First-principles data

| crystal | case | method | remark | 70 eV total electron ionisation (EI) cross-section [Å²] | 100 eV total electron ionisation (EI) cross-section [Å²] | 200 eV total electron ionisation (EI) cross-section [Å²] | 500 eV total electron ionisation (EI) cross-section [Å²] | 1000 eV total electron ionisation (EI) cross-section [Å²] |
|---|---|---|---|---|---|---|---|---|
| gaseous SbH2Br | name: bromodihydridoantimony | binary-encounter-Bethe (BEB) theory on Hartree-Fock orbitals with an ωB97M-V threshold | not checked against measurements | 9.38 | 8.61 | 6.27 | 3.44 | 2.03 |
| gaseous TeOBr | name: bromooxotellurium | binary-encounter-Bethe (BEB) theory on Hartree-Fock orbitals with an ωB97M-V threshold | not checked against measurements | 9.39 | 8.93 | 6.86 | 3.93 | 2.36 |